Relaxed structures from a DFT study of these cases:
- a 2-atom Ta cluster on β-Si3N4(10-10) with 4.5 NH2 and 4.5 NH per nm²
- a single Ta adatom on β-Si3N4(10-10) with 4.5 NH2 and 4.5 NH per nm²
- a 3-atom Ta cluster on β-Si3N4(10-10) with 4.5 NH2 and 4.5 NH per nm²
- a 4-atom Ta cluster on β-Si3N4(10-10) with 4.5 NH2 and 4.5 NH per nm²
- a 5-atom Ta cluster on β-Si3N4(10-10) with 4.5 NH2 and 4.5 NH per nm²
- a 6-atom Ta cluster on β-Si3N4(10-10) with 4.5 NH2 and 4.5 NH per nm²

They can include metastable forms and reference structures, such as a clean host or a free molecule. Learned potentials proposed many of the starting structures, and made any amorphous part.

A slab (H30N54Si36Ta4), relaxed in PBEsol with the first 48 atoms held:
124
Lattice="11.5584 0 0 -1.5723 11.451 0 0 0 27.6" pbc="T T F"
H 10.956 0.417 2
H 8.768 2.326 2
H 6.58 4.234 2
H 4.391 6.142 2
H 2.203 8.051 2
H 0.014 9.96 2
H 4.838 0.961 3.159
H 2.649 2.87 3.159
H 0.461 4.778 3.159
H 9.831 6.686 3.159
H 7.642 8.595 3.159
H 5.454 10.504 3.159
Si 10.872 0.317 3.477
Si 8.683 2.225 3.477
Si 6.495 4.134 3.477
Si 4.306 6.042 3.477
Si 2.118 7.951 3.477
Si -0.071 9.859 3.477
N 5.232 0.477 3.956
N 9.247 0.663 3.975
N 3.044 2.386 3.956
N 7.058 2.571 3.975
N 0.855 4.294 3.956
N 4.87 4.48 3.975
N 10.225 6.203 3.956
N 2.681 6.388 3.975
N 8.037 8.111 3.956
N 0.493 8.297 3.975
N 5.848 10.02 3.956
N 9.863 10.205 3.975
N 0.355 1.511 4.179
N 9.725 3.42 4.179
N 7.536 5.328 4.179
N 5.348 7.237 4.179
N 3.159 9.145 4.179
N 0.971 11.054 4.179
Si 1.998 1.186 4.629
Si -0.19 3.095 4.629
Si 9.18 5.004 4.629
Si 6.991 6.912 4.629
Si 4.803 8.82 4.629
Si 2.614 10.729 4.629
Si 6.138 1.516 4.997
Si 3.95 3.425 4.997
Si 1.761 5.333 4.997
Si -0.427 7.242 4.997
Si 8.943 9.15 4.997
Si 6.754 11.059 4.997
N 0.681 6.305 5.938
N 10.08 8.262 5.931
N 7.248 0.597 5.954
N 5.069 2.524 5.97
N 2.892 4.423 5.965
N 7.863 10.14 5.952
N 9.308 5.08 6.346
N 2.118 1.262 6.377
N -0.051 3.198 6.371
N 7.076 6.987 6.351
N 4.894 8.901 6.372
N 2.716 10.798 6.383
Si 3.239 0.354 7.346
Si 1.054 2.265 7.327
Si 10.411 4.179 7.312
Si 8.24 6.092 7.285
Si 6.039 7.995 7.319
Si 3.836 9.884 7.348
Si 7.367 0.709 7.686
Si 5.195 2.654 7.713
Si 3.029 4.547 7.701
Si 0.809 6.451 7.653
Si 10.164 8.343 7.683
Si 7.992 10.252 7.684
N 0.295 8.039 8.055
N 9.001 0.375 8.183
N 6.82 2.275 8.19
N 2.435 6.112 8.152
N 9.183 7.104 8.225
N 9.64 9.954 8.151
N 4.144 1.433 8.345
N 1.959 3.341 8.341
N 4.655 4.233 8.28
N 7.325 5.018 8.309
N 6.949 9.05 8.321
N 0.148 1.244 8.412
N 9.513 3.131 8.364
N -0.234 5.238 8.384
N 5.118 6.981 8.398
N 4.749 10.955 8.352
N 2.946 8.875 8.488
N 0.782 10.786 8.479
Si 10.057 1.568 8.858
Si 7.88 3.479 8.855
Si 5.766 5.461 8.91
Si 3.484 7.273 8.887
Si 1.275 9.175 8.875
Si -0.875 11.116 8.884
H 0.371 4.622 8.957
H 4.585 0.929 9.12
H 2.362 2.853 9.145
H 5.217 10.427 9.096
H 7.284 8.625 9.214
Ta 9.779 6.395 10.079
N 9.976 1.357 10.586
N 7.656 3.39 10.572
N 3.326 6.937 10.578
N 0.847 8.9 10.593
N -1.037 10.941 10.642
N 6.024 5.634 10.671
H 11.27 0.095 10.901
H 2.587 6.317 10.909
H 1.111 7.944 10.87
H 9.107 0.97 10.951
H 7.507 2.466 10.972
H 6.389 4.721 11.018
H 10.235 2.183 11.137
H 8.347 3.94 11.122
H 5.132 5.881 11.127
H -0.225 11.336 11.132
Ta 10.067 8.65 11.18
H 1.323 9.533 11.248
Ta 7.741 7.202 11.346
H 3.652 7.576 11.301
H 8.215 9.044 11.333
Ta 9.732 6.617 12.761

A slab (H30N54Si36Ta4), relaxed in rev-vdW-DF2 with the first 48 atoms held:
124
Lattice="11.5584 0 0 -1.5723 11.451 0 0 0 27.6" pbc="T T F"
H 10.956 0.417 2
H 8.768 2.326 2
H 6.58 4.234 2
H 4.391 6.142 2
H 2.203 8.051 2
H 0.014 9.96 2
H 4.838 0.961 3.159
H 2.649 2.87 3.159
H 0.461 4.778 3.159
H 9.831 6.686 3.159
H 7.642 8.595 3.159
H 5.454 10.504 3.159
Si 10.872 0.317 3.477
Si 8.683 2.225 3.477
Si 6.495 4.134 3.477
Si 4.306 6.042 3.477
Si 2.118 7.951 3.477
Si -0.071 9.859 3.477
N 5.232 0.477 3.956
N 9.247 0.663 3.975
N 3.044 2.386 3.956
N 7.058 2.571 3.975
N 0.855 4.294 3.956
N 4.87 4.48 3.975
N 10.225 6.203 3.956
N 2.681 6.388 3.975
N 8.037 8.111 3.956
N 0.493 8.297 3.975
N 5.848 10.02 3.956
N 9.863 10.205 3.975
N 0.355 1.511 4.179
N 9.725 3.42 4.179
N 7.536 5.328 4.179
N 5.348 7.237 4.179
N 3.159 9.145 4.179
N 0.971 11.054 4.179
Si 1.998 1.186 4.629
Si -0.19 3.095 4.629
Si 9.18 5.004 4.629
Si 6.991 6.912 4.629
Si 4.803 8.82 4.629
Si 2.614 10.729 4.629
Si 6.138 1.516 4.997
Si 3.95 3.425 4.997
Si 1.761 5.333 4.997
Si -0.427 7.242 4.997
Si 8.943 9.15 4.997
Si 6.754 11.059 4.997
N 0.684 6.313 5.941
N 10.065 8.241 5.948
N 7.25 0.596 5.958
N 5.068 2.518 5.968
N 2.884 4.418 5.965
N 7.87 10.14 5.957
N 2.11 1.266 6.374
N -0.062 3.199 6.372
N 9.314 5.111 6.364
N 7.076 6.996 6.359
N 4.894 8.901 6.369
N 2.716 10.807 6.375
Si 3.242 0.362 7.344
Si 1.051 2.269 7.332
Si 10.418 4.187 7.325
Si 8.216 6.085 7.298
Si 6.032 8.005 7.335
Si 3.843 9.898 7.343
Si 7.381 0.726 7.693
Si 5.206 2.66 7.711
Si 3.031 4.556 7.703
Si 0.838 6.473 7.655
Si 10.196 8.378 7.689
Si 8.002 10.27 7.692
N 0.304 8.054 8.075
N 9.022 0.397 8.178
N 6.842 2.302 8.181
N 4.66 4.239 8.244
N 2.459 6.134 8.151
N 9.655 9.965 8.169
N 4.139 1.455 8.326
N 1.942 3.365 8.334
N 9.167 7.131 8.284
N 6.97 9.055 8.314
N 4.757 10.973 8.329
N 0.148 1.259 8.426
N 9.526 3.163 8.404
N 7.323 5.05 8.36
N -0.222 5.264 8.376
N 5.128 6.998 8.432
N 2.959 8.897 8.477
N 0.791 10.804 8.479
Si 10.059 1.588 8.887
Si 7.882 3.499 8.894
Si 5.736 5.454 8.935
Si 3.491 7.303 8.914
Si 1.299 9.198 8.911
Si -0.855 11.14 8.913
H 0.37 4.661 8.97
H 2.212 2.974 9.238
H 8.667 7.443 9.239
H 5.014 10.595 9.242
H 4.369 1.098 9.253
H 7.088 8.834 9.324
Ta 10.102 6.333 10.285
N 9.922 1.382 10.605
N 7.629 3.389 10.601
N 3.332 6.982 10.61
N 0.911 8.942 10.586
N 5.857 5.548 10.691
N -1.024 10.997 10.673
H 2.45 6.571 10.926
H 0.649 7.965 10.861
H 11.392 0.235 10.978
H 9.21 0.754 10.977
H 7.604 2.453 11.003
H 6.116 4.631 11.086
H 4.96 5.883 11.075
H 10.068 2.188 11.214
H 8.245 4.011 11.156
Ta 9.861 8.724 11.217
H -0.146 11.185 11.165
H 3.631 7.701 11.27
H 1.492 9.363 11.314
Ta 7.885 6.949 11.437
Ta 10 6.777 12.885

A slab (H30N54Si36Ta5, net moment 1 μB), relaxed in r2SCAN+rVV10 with the first 48 atoms held:
125
Lattice="11.5584 0 0 -1.5723 11.451 0 0 0 27.6" pbc="T T F"
H 10.956 0.417 2
H 8.768 2.326 2
H 6.58 4.234 2
H 4.391 6.142 2
H 2.203 8.051 2
H 0.014 9.96 2
H 4.838 0.961 3.159
H 2.649 2.87 3.159
H 0.461 4.778 3.159
H 9.831 6.686 3.159
H 7.642 8.595 3.159
H 5.454 10.504 3.159
Si 10.872 0.317 3.477
Si 8.683 2.225 3.477
Si 6.495 4.134 3.477
Si 4.306 6.042 3.477
Si 2.118 7.951 3.477
Si -0.071 9.859 3.477
N 5.232 0.477 3.956
N 9.247 0.663 3.975
N 3.044 2.386 3.956
N 7.058 2.571 3.975
N 0.855 4.294 3.956
N 4.87 4.48 3.975
N 10.225 6.203 3.956
N 2.681 6.388 3.975
N 8.037 8.111 3.956
N 0.493 8.297 3.975
N 5.848 10.02 3.956
N 9.863 10.205 3.975
N 0.355 1.511 4.179
N 9.725 3.42 4.179
N 7.536 5.328 4.179
N 5.348 7.237 4.179
N 3.159 9.145 4.179
N 0.971 11.054 4.179
Si 1.998 1.186 4.629
Si -0.19 3.095 4.629
Si 9.18 5.004 4.629
Si 6.991 6.912 4.629
Si 4.803 8.82 4.629
Si 2.614 10.729 4.629
Si 6.138 1.516 4.997
Si 3.95 3.425 4.997
Si 1.761 5.333 4.997
Si -0.427 7.242 4.997
Si 8.943 9.15 4.997
Si 6.754 11.059 4.997
N 5.058 2.5 5.946
N 2.887 4.428 5.941
N 0.691 6.321 5.946
N 10.054 8.226 5.946
N 7.255 0.6 5.953
N 7.867 10.144 5.952
N 9.278 5.08 6.349
N 2.134 1.288 6.361
N -0.095 3.171 6.352
N 7.107 6.998 6.355
N 4.918 8.91 6.357
N 2.736 10.834 6.365
Si 3.23 0.357 7.326
Si 1.029 2.246 7.285
Si 10.397 4.168 7.303
Si 8.223 6.073 7.309
Si 6.035 7.983 7.305
Si 3.843 9.892 7.309
Si 7.372 0.721 7.683
Si 5.186 2.636 7.669
Si 3.003 4.548 7.668
Si 0.788 6.438 7.674
Si 10.172 8.344 7.675
Si 7.989 10.26 7.684
N 4.642 4.212 8.121
N 9.626 9.918 8.146
N 9.003 0.385 8.19
N 6.808 2.293 8.153
N 2.426 6.104 8.192
N 0.25 8.01 8.152
N 0.126 1.208 8.332
N 1.961 3.311 8.276
N -0.246 5.226 8.27
N 5.127 6.938 8.349
N 9.125 7.142 8.299
N 6.927 9.061 8.3
N 4.729 10.977 8.309
N 4.116 1.447 8.367
N 9.496 3.139 8.37
N 7.328 5.043 8.375
N 2.931 8.856 8.36
N 0.756 10.765 8.371
Si 10.074 1.583 8.842
Si 3.514 7.306 8.838
Si 7.867 3.468 8.86
Si 5.7 5.375 8.859
Si 1.291 9.193 8.858
Si -0.885 11.1 8.856
H 4.634 0.892 9.047
H 1.36 3.721 9.105
H 9.362 6.787 9.218
H 7.188 8.682 9.201
H 5.023 10.577 9.191
H -0.236 5.087 9.292
Ta 2.735 2.794 10.38
N 10.145 1.588 10.6
N 7.803 3.176 10.555
N 5.593 5.262 10.559
N 3.424 7.147 10.59
N 1.162 9.007 10.55
N -1.143 10.961 10.552
H 10.449 0.664 10.928
H -1.11 10.015 10.909
H 9.236 1.853 10.981
H 6.883 3.038 10.955
H 4.918 4.606 10.977
H 4.332 6.914 10.993
H 2.991 7.952 11.035
H 0.689 8.219 10.979
H 1.05 0.109 11.105
Ta 2.157 5.219 11.074
H 6.423 5.371 11.121
H 8.352 3.787 11.154
H 1.326 9.765 11.195
Ta 0.356 2.973 11.309
Ta 2.395 3.348 12.932
Ta 0.429 4.966 12.869

A slab (H30N54Si36Ta5, net moment 1 μB), relaxed in r2SCAN+rVV10 with the first 48 atoms held:
125
Lattice="11.5584 0 0 -1.5723 11.451 0 0 0 27.6" pbc="T T F"
H 10.956 0.417 2
H 8.768 2.326 2
H 6.58 4.234 2
H 4.391 6.142 2
H 2.203 8.051 2
H 0.014 9.96 2
H 4.838 0.961 3.159
H 2.649 2.87 3.159
H 0.461 4.778 3.159
H 9.831 6.686 3.159
H 7.642 8.595 3.159
H 5.454 10.504 3.159
Si 10.872 0.317 3.477
Si 8.683 2.225 3.477
Si 6.495 4.134 3.477
Si 4.306 6.042 3.477
Si 2.118 7.951 3.477
Si -0.071 9.859 3.477
N 5.232 0.477 3.956
N 9.247 0.663 3.975
N 3.044 2.386 3.956
N 7.058 2.571 3.975
N 0.855 4.294 3.956
N 4.87 4.48 3.975
N 10.225 6.203 3.956
N 2.681 6.388 3.975
N 8.037 8.111 3.956
N 0.493 8.297 3.975
N 5.848 10.02 3.956
N 9.863 10.205 3.975
N 0.355 1.511 4.179
N 9.725 3.42 4.179
N 7.536 5.328 4.179
N 5.348 7.237 4.179
N 3.159 9.145 4.179
N 0.971 11.054 4.179
Si 1.998 1.186 4.629
Si -0.19 3.095 4.629
Si 9.18 5.004 4.629
Si 6.991 6.912 4.629
Si 4.803 8.82 4.629
Si 2.614 10.729 4.629
Si 6.138 1.516 4.997
Si 3.95 3.425 4.997
Si 1.761 5.333 4.997
Si -0.427 7.242 4.997
Si 8.943 9.15 4.997
Si 6.754 11.059 4.997
N 7.242 0.588 5.91
N 0.695 6.33 5.937
N 7.872 10.136 5.942
N 5.069 2.513 5.954
N 2.882 4.412 5.953
N 10.058 8.236 5.955
N 2.117 1.289 6.356
N -0.106 3.183 6.358
N 9.293 5.072 6.359
N 7.11 7.011 6.356
N 4.917 8.926 6.372
N 2.732 10.832 6.372
Si 3.233 0.379 7.322
Si 1.027 2.269 7.303
Si 10.432 4.197 7.342
Si 8.227 6.068 7.302
Si 6.046 7.999 7.307
Si 3.852 9.929 7.337
Si 7.394 0.737 7.604
Si 5.209 2.644 7.683
Si 2.999 4.538 7.683
Si 0.823 6.462 7.656
Si 10.183 8.354 7.685
Si 8.013 10.284 7.661
N 9.026 0.423 8.043
N 6.863 2.298 8.1
N 2.459 6.127 8.133
N 0.27 8.037 8.145
N 4.637 4.216 8.204
N 9.636 9.932 8.194
N 0.13 1.241 8.342
N 4.189 1.417 8.285
N 1.954 3.332 8.282
N 7.314 5.043 8.334
N -0.211 5.279 8.28
N 9.122 7.153 8.3
N 6.95 9.083 8.305
N 5.143 6.981 8.393
N 2.951 8.888 8.409
N 0.762 10.808 8.417
N 4.828 10.966 8.35
N 9.586 3.238 8.557
Si 5.723 5.4 8.828
Si 3.498 7.3 8.84
H 5.456 10.322 8.844
Si -0.891 11.162 8.847
Si 1.3 9.223 8.855
Si 10.038 1.54 8.983
Si 7.858 3.482 9.023
H 9.367 6.764 9.202
H 7.281 8.662 9.164
H 4.142 1.302 9.288
H 1.728 3.349 9.267
H -0.198 5.123 9.294
Ta 7.444 1.252 10.528
N 3.357 6.976 10.542
N 5.76 5.346 10.626
N 1.004 9.065 10.556
N -1.084 11.147 10.625
H 2.473 6.586 10.835
H 6.295 6.174 10.908
H 0.865 8.125 10.896
H 1.168 0.342 11.03
Ta 9.782 3.303 10.964
H 4.817 5.545 10.972
H -0.798 10.233 10.979
H 3.649 7.689 11.198
H 1.617 9.562 11.191
Ta 9.992 0.755 11.333
N -0.542 4.946 11.309
H 10.637 5.888 11.335
Ta 7.177 3.683 11.39
H 0.255 4.922 11.938
H 0.699 2.34 12.001
N -0.28 2.232 12.273
Ta 8.067 1.748 12.87
H -0.326 2.409 13.27

A slab (H30N54Si36Ta5, net moment 1 μB), relaxed in r2SCAN+rVV10 with the first 48 atoms held:
125
Lattice="11.5584 0 0 -1.5723 11.451 0 0 0 27.6" pbc="T T F"
H 10.956 0.417 2
H 8.768 2.326 2
H 6.58 4.234 2
H 4.391 6.142 2
H 2.203 8.051 2
H 0.014 9.96 2
H 4.838 0.961 3.159
H 2.649 2.87 3.159
H 0.461 4.778 3.159
H 9.831 6.686 3.159
H 7.642 8.595 3.159
H 5.454 10.504 3.159
Si 10.872 0.317 3.477
Si 8.683 2.225 3.477
Si 6.495 4.134 3.477
Si 4.306 6.042 3.477
Si 2.118 7.951 3.477
Si -0.071 9.859 3.477
N 5.232 0.477 3.956
N 9.247 0.663 3.975
N 3.044 2.386 3.956
N 7.058 2.571 3.975
N 0.855 4.294 3.956
N 4.87 4.48 3.975
N 10.225 6.203 3.956
N 2.681 6.388 3.975
N 8.037 8.111 3.956
N 0.493 8.297 3.975
N 5.848 10.02 3.956
N 9.863 10.205 3.975
N 0.355 1.511 4.179
N 9.725 3.42 4.179
N 7.536 5.328 4.179
N 5.348 7.237 4.179
N 3.159 9.145 4.179
N 0.971 11.054 4.179
Si 1.998 1.186 4.629
Si -0.19 3.095 4.629
Si 9.18 5.004 4.629
Si 6.991 6.912 4.629
Si 4.803 8.82 4.629
Si 2.614 10.729 4.629
Si 6.138 1.516 4.997
Si 3.95 3.425 4.997
Si 1.761 5.333 4.997
Si -0.427 7.242 4.997
Si 8.943 9.15 4.997
Si 6.754 11.059 4.997
N 7.252 0.587 5.943
N 5.074 2.521 5.949
N 2.889 4.423 5.948
N 0.675 6.316 5.941
N 10.056 8.226 5.948
N 7.869 10.132 5.942
N 2.109 1.287 6.355
N -0.072 3.203 6.363
N 9.287 5.091 6.36
N 7.096 7.008 6.366
N 4.904 8.921 6.356
N 2.714 10.811 6.351
Si 3.237 0.361 7.3
Si 1.044 2.277 7.299
Si 10.418 4.187 7.321
Si 8.238 6.097 7.31
Si 6.036 8.016 7.308
Si 3.846 9.914 7.312
Si 7.378 0.72 7.666
Si 5.212 2.654 7.679
Si 3.024 4.581 7.679
Si 0.806 6.47 7.661
Si 10.192 8.379 7.673
Si 8.002 10.272 7.664
N 9.02 0.396 8.136
N 6.852 2.307 8.117
N 2.454 6.159 8.064
N 9.639 9.957 8.13
N 4.679 4.258 8.173
N 0.268 8.047 8.161
N 4.155 1.445 8.256
N 2.026 3.307 8.333
N -0.184 5.224 8.284
N 9.163 7.155 8.278
N 6.959 9.067 8.292
N 4.761 10.976 8.294
N 0.15 1.257 8.38
N 9.525 3.154 8.402
N 7.345 5.056 8.39
N 5.118 6.995 8.382
N 2.951 8.892 8.393
N 0.759 10.8 8.368
H 2.727 2.641 8.745
Si 10.072 1.567 8.844
Si 7.878 3.478 8.831
Si 3.478 7.304 8.812
Si 5.724 5.449 8.861
Si 1.318 9.238 8.861
Si -0.866 11.124 8.866
H 6.573 9.249 9.208
H 4.189 1.293 9.275
H -0.267 5.157 9.297
H 9.066 7.077 9.28
H 4.463 11.095 9.258
N 9.833 1.389 10.549
N 3.234 7.031 10.547
N -0.968 10.821 10.547
N 7.709 3.232 10.585
Ta 1.589 3.353 10.602
N 5.969 5.733 10.638
N 1.306 9.018 10.579
H 2.357 7.59 10.731
H 8.419 2.479 10.766
H 6.975 5.669 10.798
H 5.758 6.72 10.792
H 9.484 0.499 10.879
H 9.689 10.597 10.938
H 0.373 9.136 10.961
H 1.097 0.034 11.147
H 8.084 4.013 11.126
H 3.92 7.528 11.117
H 1.881 9.718 11.05
H 10.556 1.733 11.18
Ta 3.546 2.5 11.673
Ta 2.732 5.14 11.822
Ta 5.992 2.494 11.952
Ta 5.055 4.642 12.368

A slab (H30N54Si36Ta5, net moment 3 μB), relaxed in r2SCAN+rVV10 with the first 48 atoms held:
125
Lattice="11.5584 0 0 -1.5723 11.451 0 0 0 27.6" pbc="T T F"
H 10.956 0.417 2
H 8.768 2.326 2
H 6.58 4.234 2
H 4.391 6.142 2
H 2.203 8.051 2
H 0.014 9.96 2
H 4.838 0.961 3.159
H 2.649 2.87 3.159
H 0.461 4.778 3.159
H 9.831 6.686 3.159
H 7.642 8.595 3.159
H 5.454 10.504 3.159
Si 10.872 0.317 3.477
Si 8.683 2.225 3.477
Si 6.495 4.134 3.477
Si 4.306 6.042 3.477
Si 2.118 7.951 3.477
Si -0.071 9.859 3.477
N 5.232 0.477 3.956
N 9.247 0.663 3.975
N 3.044 2.386 3.956
N 7.058 2.571 3.975
N 0.855 4.294 3.956
N 4.87 4.48 3.975
N 10.225 6.203 3.956
N 2.681 6.388 3.975
N 8.037 8.111 3.956
N 0.493 8.297 3.975
N 5.848 10.02 3.956
N 9.863 10.205 3.975
N 0.355 1.511 4.179
N 9.725 3.42 4.179
N 7.536 5.328 4.179
N 5.348 7.237 4.179
N 3.159 9.145 4.179
N 0.971 11.054 4.179
Si 1.998 1.186 4.629
Si -0.19 3.095 4.629
Si 9.18 5.004 4.629
Si 6.991 6.912 4.629
Si 4.803 8.82 4.629
Si 2.614 10.729 4.629
Si 6.138 1.516 4.997
Si 3.95 3.425 4.997
Si 1.761 5.333 4.997
Si -0.427 7.242 4.997
Si 8.943 9.15 4.997
Si 6.754 11.059 4.997
N 7.254 0.587 5.943
N 5.076 2.522 5.946
N 0.675 6.319 5.941
N 10.056 8.227 5.947
N 7.87 10.134 5.94
N 2.887 4.42 5.953
N 2.107 1.288 6.355
N -0.068 3.2 6.363
N 9.286 5.089 6.358
N 7.1 7.012 6.368
N 4.902 8.918 6.359
N 2.712 10.811 6.35
Si 3.236 0.366 7.299
Si 1.05 2.281 7.306
Si 10.42 4.187 7.318
Si 8.24 6.097 7.31
Si 6.039 8.017 7.313
Si 3.846 9.917 7.311
Si 7.382 0.721 7.664
Si 5.208 2.652 7.676
Si 3.019 4.574 7.688
Si 0.802 6.468 7.663
Si 10.192 8.377 7.672
Si 8.003 10.274 7.662
N 9.024 0.396 8.136
N 6.851 2.306 8.11
N 2.452 6.158 8.068
N 9.639 9.956 8.124
N 4.164 1.438 8.249
N 4.676 4.252 8.18
N 0.267 8.049 8.164
N 2.008 3.32 8.349
N -0.201 5.236 8.283
N 9.16 7.158 8.279
N 6.957 9.073 8.296
N 4.768 10.972 8.3
N 0.154 1.257 8.384
N 9.521 3.152 8.39
N 7.343 5.056 8.387
N 5.12 6.995 8.392
N 2.949 8.897 8.391
N 0.759 10.807 8.373
Si 10.075 1.574 8.845
Si 7.878 3.476 8.82
Si 3.476 7.307 8.807
H 2.663 2.684 8.889
Si 5.723 5.442 8.864
Si 1.316 9.242 8.857
Si -0.872 11.124 8.859
H 6.533 9.295 9.185
H 4.412 11.142 9.234
H 4.132 1.353 9.276
H -0.202 5.074 9.293
H 9.209 6.958 9.268
N 9.812 1.404 10.55
N 3.228 7.053 10.544
N -0.996 10.822 10.541
N 7.699 3.225 10.571
Ta 1.529 3.375 10.64
N 5.969 5.701 10.648
N 1.301 9.034 10.58
H 8.404 2.461 10.745
H 2.356 7.617 10.732
H 6.979 5.656 10.791
H 5.742 6.683 10.802
H 9.563 0.483 10.884
H 9.675 10.516 10.908
H 0.365 9.154 10.956
H 1.869 9.74 11.048
H 8.087 3.997 11.117
H 3.92 7.543 11.111
H 1.01 0.05 11.165
H 10.515 1.819 11.164
Ta 3.52 2.473 11.678
Ta 2.748 5.146 11.785
Ta 6.01 2.472 11.934
Ta 5.033 4.613 12.38

A slab (H30N54Si36Ta5, net moment 3 μB), relaxed in PBEsol with the first 48 atoms held:
125
Lattice="11.5584 0 0 -1.5723 11.451 0 0 0 27.6" pbc="T T F"
H 10.956 0.417 2
H 8.768 2.326 2
H 6.58 4.234 2
H 4.391 6.142 2
H 2.203 8.051 2
H 0.014 9.96 2
H 4.838 0.961 3.159
H 2.649 2.87 3.159
H 0.461 4.778 3.159
H 9.831 6.686 3.159
H 7.642 8.595 3.159
H 5.454 10.504 3.159
Si 10.872 0.317 3.477
Si 8.683 2.225 3.477
Si 6.495 4.134 3.477
Si 4.306 6.042 3.477
Si 2.118 7.951 3.477
Si -0.071 9.859 3.477
N 5.232 0.477 3.956
N 9.247 0.663 3.975
N 3.044 2.386 3.956
N 7.058 2.571 3.975
N 0.855 4.294 3.956
N 4.87 4.48 3.975
N 10.225 6.203 3.956
N 2.681 6.388 3.975
N 8.037 8.111 3.956
N 0.493 8.297 3.975
N 5.848 10.02 3.956
N 9.863 10.205 3.975
N 0.355 1.511 4.179
N 9.725 3.42 4.179
N 7.536 5.328 4.179
N 5.348 7.237 4.179
N 3.159 9.145 4.179
N 0.971 11.054 4.179
Si 1.998 1.186 4.629
Si -0.19 3.095 4.629
Si 9.18 5.004 4.629
Si 6.991 6.912 4.629
Si 4.803 8.82 4.629
Si 2.614 10.729 4.629
Si 6.138 1.516 4.997
Si 3.95 3.425 4.997
Si 1.761 5.333 4.997
Si -0.427 7.242 4.997
Si 8.943 9.15 4.997
Si 6.754 11.059 4.997
N 0.675 6.319 5.948
N 7.873 10.137 5.949
N 7.256 0.589 5.95
N 5.077 2.523 5.953
N 2.892 4.425 5.957
N 10.059 8.233 5.955
N 2.114 1.291 6.359
N -0.069 3.204 6.367
N 9.289 5.091 6.365
N 7.101 7.011 6.375
N 4.909 8.921 6.364
N 2.721 10.815 6.356
Si 3.251 0.377 7.31
Si 1.059 2.291 7.309
Si 10.429 4.199 7.332
Si 8.249 6.107 7.325
Si 6.047 8.025 7.327
Si 3.861 9.928 7.325
Si 7.393 0.734 7.676
Si 5.222 2.667 7.686
Si 3.033 4.593 7.695
Si 0.812 6.479 7.673
Si 10.203 8.389 7.685
Si 8.014 10.288 7.675
N 6.866 2.324 8.119
N 2.467 6.178 8.07
N 9.653 9.972 8.148
N 9.039 0.414 8.159
N 4.693 4.273 8.183
N 0.281 8.062 8.18
N 4.167 1.458 8.274
N -0.18 5.237 8.308
N 9.174 7.166 8.299
N 6.969 9.085 8.306
N 4.776 10.989 8.317
N 0.171 1.276 8.411
N 9.536 3.172 8.424
N 2.037 3.319 8.356
N 7.361 5.076 8.432
N 5.137 7.016 8.437
N 2.97 8.913 8.424
N 0.776 10.821 8.394
H 2.751 2.647 8.803
Si 3.484 7.316 8.848
Si 10.09 1.592 8.876
Si 7.886 3.488 8.861
Si 5.732 5.454 8.904
Si 1.333 9.255 8.883
Si -0.853 11.139 8.891
H 6.592 9.251 9.238
H 4.156 1.371 9.318
H -0.152 5.048 9.325
H 9.248 6.936 9.288
H 4.423 11.154 9.265
N 9.834 1.441 10.593
N 7.706 3.203 10.612
Ta 1.575 3.32 10.57
N 3.188 7.042 10.581
N 1.318 9.051 10.615
N -0.95 10.837 10.584
N 5.973 5.715 10.694
H 8.455 2.444 10.776
H 6.994 5.661 10.836
H 5.749 6.712 10.835
H 2.316 7.655 10.759
H 9.601 0.513 10.947
H 0.37 9.242 10.973
H 9.7 10.587 10.97
H 1.913 9.763 11.064
H 1.083 0.099 11.177
H 10.564 1.876 11.184
H 8.068 3.988 11.178
H 3.895 7.496 11.178
Ta 3.55 2.461 11.664
Ta 2.723 5.116 11.761
Ta 5.993 2.483 11.926
Ta 5.021 4.625 12.373
